Formula; Space group; Theory; Remark; Heat of formation [eV atom⁻¹]; experimental value
ordered Sn0.75Ge0.25O2; P-4m2; DFT-LDA; doubtful: it includes the strain energy of another functional's geometry; -1.8; -
YFeO3; R-3c; DFT-LDA; doubtful; -2.8; -
MoPt2Ni; P4/mmm; BLYP; doubtful: it includes the strain energy of another functional's geometry; 0.0; -
Ba2Ag; I4/mcm; r²SCAN+SOC; -; -0.1; -
Cd2AuZn3; R-3m; MACE-MPA-0 (machine-learned potential); -; -0.1; -
ScBiS3; R3c; r²SCAN+D3(BJ)-ATM; doubtful: it includes the strain energy of another functional's geometry; -1.4; -
Hg2Cd3SSe4; Imm2; DFT (PBEsol); -; -0.4; -
AlGaN2; Cmmm; MACE-MPA-0 (machine-learned potential); -; -1.0; -
tantalum diboride; Pmmn; rev-vdW-DF2; -; -0.3; TaB2 (hexagonal, P6/mmm): formation enthalpy -52 kcal/mol, or -0.752 eV/atom
WTiGeSi3; P4/mmm; vdW-DF-cx; -; -0.4; -
YCuOS; R-3m; r2SCAN meta-GGA; -; -2.3; -
CsRb2Ir3S6; Cm; HSE06 hybrid DFT; -; -0.8; -
titanite (calcium titanium silicate); C2/c; DFT (PBEsol); -; -3.1; CaTiSiO5 (sphene): formation enthalpy -2598.7 kJ/mol, or -3.3667 eV/atom (298 K)
YTi2InC; P4/mmm; r2SCAN meta-GGA; -; -0.6; -
La2ZnGa3Al4; P-4m2; vdW-DF3-opt1; -; -0.5; -
LaRuGe2; R-3m; PET-OMat-S (machine-learned potential); -; -0.6; -
Cs2ThPbSeS3; Pm; DFT (PBEsol); -; -1.4; -
Ba3Rh6Zn2Cd; C2/m; r2SCAN meta-GGA; -; -0.3; -
CaMgPCl; R-3m; r²SCAN+D3(BJ); -; -1.8; -
Sc5Co4Pd; P4/mmm; DFT (PBEsol); -; -0.5; -
RbTaSBr4; C2; r²SCAN+D3(BJ); -; -1.5; -
CaCu2Zn2; I4/mmm; OFR2; -; -0.2; -
Cd3S2Te; P63mc; PBEsol+D3(BJ); -; -0.5; -
TiSi3C4; Pmm2; DFT-LDA; doubtful: it includes the strain energy of another functional's geometry; -0.1; -
Ba2SrHf3O9; P-3m1; DFT (PBEsol); doubtful; -3.4; -
GaSiS; R-3m; r²SCAN+rVV10; -; -0.5; -
NaAlSnO4; I-4; r2SCAN meta-GGA; -; -2.3; -
ordered Hg0.2Cd0.8S0.2Se0.8; R3m; PET-OMAD-S (machine-learned potential); -; -0.5; -
Ti2WC2Si; P-6m2; HSE06 hybrid DFT; -; -0.7; -
ZnGa3Al4; Imm2; vdW-DF2; doubtful: it includes the strain energy of another functional's geometry; 0.2; -
zinc indium selenide; R3m; r²SCAN+D4; -; -0.7; -
ordered BePbP1.5Sb0.5; C2; DFT (PBEsol); -; 0.0; -